compound & symmetry & system & measured & functional & remark & result \\
\hline
Cd$_{3}$ZnSSe$_{3}$ & Cm, monoclinic & +2% biaxial strain parallel to (001) & - & DFT (PBE) & - & calculated E$_{g}$^dir 0.491 eV \\
Bi2SeTe2 & - & sheet, +2% uniaxial strain in its plane, at right angles to a shortest lattice vector & - & DFT (PBE) & - & reciprocal of the direction-averaged inverse hole effective mass 0.523 m_0; E$_{strain}$ 2.018 meV atom⁻¹; uniaxial stress (tension positive) 1.007 N/m \\
Ta$_{2}$TiC$_{2}$Si & I4mm, tetragonal & - & - & MACE-MPA-0 (machine-learned potential) & - & shear modulus (VRH average) 79.92 GPa; Hill-averaged Young's modulus 210.7 GPa; elastic stiffness constant C$_{11}$ 355.1 GPa; elastic stiffness constant C$_{12}$ 162.8 GPa; elastic stiffness constant C$_{13}$ 105.2 GPa; elastic stiffness constant C$_{33}$ 298.5 GPa \\
potassium niobium oxide (KNbO$_{3}$) & Pm-3m, cubic & +1.2% [111] uniaxial strain & unstrained KNbO3 (cubic perovskite, Pm-3m): density 4.634 g/cm³ (calculated from crystal structure); unstrained KNbO3 (perovskite, Pm-3m): a = 4.01 Å & DFT (PBEsol) & - & lattice parameter along the a axis 3.993 angstrom; density 4.695 g cm⁻³; avg. NN distance r$_{NN}$ 2.159 angstrom; shortest Nb–neighbor distance in the first coordination shell 1.997 angstrom; maximum first-shell bond length around niobium 1.997 angstrom; mean strain normal to the load axis -0.337 % \\
ordered Ge$_{0.5}$Si$_{2.5}$N$_{4}$ & Pm, monoclinic & -1.5% biaxial strain parallel to (001) & - & PET-OMAD-S (machine-learned potential) & - & cell volume per atom 10.6 A^3/atom \\
intermetallic LaGa$_{2}$ & P6/mmm, hexagonal & - & - & DFT-LDA & without LO-TO splitting & highest phonon wavenumber at q = 0 (without LO–TO splitting) 254 cm^-1 \\
Pd8GeSi3 & Pm & - & - & RPBE & doubtful: it includes the strain energy of another functional's geometry & E$_{f}$ -0.59 eV/atom \\
Cs$_{3}$SbAsI$_{9}$ & P3m1, trigonal & - & - & TPSS & - & E$_{f}$ -0.98 eV/atom \\
Hf$_{2}$S$_{2}$SeTe & P3m1, trigonal & - & - & PBE+D3(BJ) & - & density 7.183 g cm⁻³; avg. NN distance r$_{NN}$ 2.612 angstrom; lattice parameter along the a axis 3.686 angstrom; c 12.34 angstrom; average distance from the Hf site to its 6 nearest neighbors 2.654 angstrom \\
ordered InAs$_{0.25}$P$_{0.75}$ & Cm, monoclinic & Cm ordering, 46% unlike pairs & - & DFT (PBE) & - & calculated band gap 0.22 eV \\
NiN$_{6}$H$_{12}$O$_{4}$ & C2/m, monoclinic & - & - & rev-vdW-DF2 & doubtful & electron effective mass m* 4.84 m_0 \\
magnesium chromium oxide (MgCrO$_{4}$) & I4$_{1}$/amd, tetragonal & - & MgCrO4 (phase not stated): formation enthalpy -321.1 kcal/mol (298 K) & DFT (PBEsol) & - & E$_{f}$ -2.15 eV/atom \\